1. C9H14Br2N4 (space group P21/m): r²SCAN+rVV10 shifted to the HSE06 gap refractive index in the long-wavelength limit 1.73, high-frequency dielectric constant 3.00, real refractive index (589 nm) 1.76, birefringence in the long-wavelength limit 0.109, optical anisotropy Δn (589 nm) 0.117, Abbe number 31